When tetragonal LiMg₂AlF₈ in P4̄2₁m, no. 113 is calculated with r²SCAN, the formation energy is -3.71 eV per atom. We ran r²SCAN+rVV10 on hexagonal NaSr₂YCu₂Zn₂ in P6̄m2, no. 187 and found that its formation energy is -0.17 eV per atom. When Ba24Zr3TcO31F in P4mm is calculated with r²SCAN, the formation energy is -2.89 eV per atom. We ran r²SCAN+rVV10 on rhombohedral RbY₂InSe₄ in R3̄m, no. 166 and found that its formation energy is -1.77 eV per atom.